compound, space group, theory, remark, E_f [eV/atom], measured
trigonal Al4PAs2Sb, #156, DFT (PBEsol), -, -0.3, -
rhombohedral Mg2LaPt9, #166, DFT (PBEsol), -, -0.6, -
rhombohedral GeAl2SnO6, #146, MACE-MPA-0 (machine-learned potential), -, -2.2, -
cubic RbRe2O6, #227, DFT (PBEsol), -, -1.7, -
cubic CuNiRh4S8, #216, r2SCAN meta-GGA, doubtful: it includes the strain energy of another functional's geometry, -0.6, -
tetragonal Na2LaNdO4, #119, DFT (PBEsol), -, -2.7, -
Sr2ZrTiO6, I4/m, r2SCAN meta-GGA, -, -3.5, -
orthorhombic TaSi4C5, #44, PET-MAD-S 1.6 (machine-learned potential), -, -0.2, -
orthorhombic MnBiO4, #63, DFT-LDA, -, -1.6, -
Sr4CuNiO6, Cmcm, PBE+U, -, -2.4, -
hexagonal InTaSe4, #187, rev-vdW-DF2, -, -0.4, -
MoW2Se9, Cmmm, DFT (PBE), -, 0.1, -
tetragonal EuZrO2Cl2, #99, MACE-MPA-0 (machine-learned potential), -, -2.8, -
SnGeSi2O8, Imm2, DFT-LDA, doubtful: it includes the strain energy of another functional's geometry, -2.5, -
orthorhombic Pb4C3Ge, #38, SCAN, -, 1.3, -
trigonal Ho3Fe2Ni, #164, DFT (PBE), -, 0.0, -
rhombohedral Mg6S4TeSe, #146, PBE+D3, -, -1.4, -
trigonal Ga3SbPAs, #156, DFT (PBE), -, -0.3, -
alpha-Ge3N4, -, PBE+D3(BJ), doubtful: it includes the strain energy of another functional's geometry, -0.1, Ge3N4 (phase not stated): formation enthalpy = -15.7 kcal/mol (298 K)
Ga3Nb3N8, Pm, PET-MAD-S 1.6 (machine-learned potential), -, -0.8, -
cubic MnPtGa, #216, DFT (PBEsol), not the ground state, -0.2, -
monoclinic Ta2WTiO8, #6, PW91, -, -2.6, -
rhombohedral InAlO3, #155, SevenNet-0 (machine-learned potential), -, -2.2, -
orthorhombic Co3SiO5, #31, PBE+U, -, -1.9, -